RPBE-D3//r²SCAN+rVV10 run on SiCl2 adsorption complex on OH-covered amorphous SiO2, with 4.1 OH groups/nm², coverage 0.69 per nm², reacted: its Si on 1 O and 1 Si, inserted into a surface bond, and in the surface 1 Si-O bond opened (remark: the same calculation in r2SCAN+rVV10 missed its lab check; one small patch, and a learned potential made the glass; the surface is metastable, as it has a lower form; other products may be lower) finished: adsorption energy with surface reaction, referenced to the gas-phase molecule (exothermic negative) = -1.70 eV
ωB97M-V//r²SCAN+rVV10 run on CF3COOH on Si(111) terminated by one H atom per surface Si atom, coverage 0.87 per nm², reacted: C2H2O2F3 (with H from the surface, on Si) (remark: not checked against measurements; other products may be lower) finished: adsorption energy with surface reaction, referenced to the gas-phase molecule (exothermic negative) = -1.52 eV
rev-vdW-DF2//r²SCAN+rVV10 run on SiH2 adsorption complex on OH-covered amorphous HfO2, with 6.7 OH groups/nm², coverage 0.84 per nm², reacted: SiOH3 (with OH from the surface, on O) (remark: not checked against measurements; one small patch, and a learned potential made the glass; other products may be lower) finished: adsorption energy with surface reaction, referenced to the gas-phase molecule (exothermic negative) = -0.91 eV